Simulation summary

KB<sub>5</sub>C (P4mm, No. 99) by GW (G₀W₀@r²SCAN) => calculated band gap 2.09 eV
Tl<sub>2</sub>Hg<sub>3</sub>SeS<sub>3</sub> (Cc, No. 9) by DD-RSH-CAM with spin-orbit coupling => calculated band gap 2.25 eV
W<sub>2</sub>MoSe<sub>4</sub>S<sub>2</sub> (P3m1, No. 156) by HSE => calculated band gap 1.13 eV
BaHSCl (C2/m, No. 12) by rev-vdW-DF2 => calculated band gap 3.58 eV